Computed values

AuAl8 [I4/mmm] (-1.5% biaxial strain in the (100) plane) was studied in r²SCAN, where its density of states within about 0.2 eV of the Fermi level equals 0.305 states/eV per atom, its energy relative to the unstrained cell equals 4.639 meV/atom and its mean in-plane stress, positive in tension equals -3.238 GPa. Al1 Ca1 Ni2 Si1 [I-4m2, #119] (cell parameters taken from CaNi2AlGa) was studied in r²SCAN, where its density of states within about 0.2 eV of the Fermi level equals 0.556 states/eV per atom. Within WC, Nb6AlSnC2 [Fm-3m] is found to have a density of states within about 0.2 eV of the Fermi level of 1.493 states/eV per atom. Within HISS, Ni3AgSn2Sb [Cm] (+3% biaxial strain in the (100) plane, other dimensions held) is found to have a density of states within about 0.2 eV of the Fermi level of 0.281 states/eV per atom, an energy relative to the unstrained cell of 22.69 meV/atom and a mean in-plane stress, positive in tension of 6.598 GPa.